Calculated properties

Formula; Space group; Case; Functional; S (AMSET, n-type, 10¹⁸ cm⁻³, 300 K) [μV K⁻¹]; n-type PF_max at 300 K calculated with AMSET [μW/(cm K²)]; AMSET power factor at 300 K and optimal electron doping along the most favourable axis [μW/(cm K²)]; Best-to-worst-axis S²σ ratio at 300 K from AMSET, at the electron concentration that maximizes the best-axis S²σ; zT_max (n-type, 300 K, assumed κ_lat)
BeO2Zn; #122; temperature: 300, bands: hse06, carriers: electrons, doping: 18; AMSET without the carriers' screening of phonons (r2SCAN's bands fitted to HSE06's, without spin-orbit coupling); -325; 2.3; 2.3; 1.1; 0.07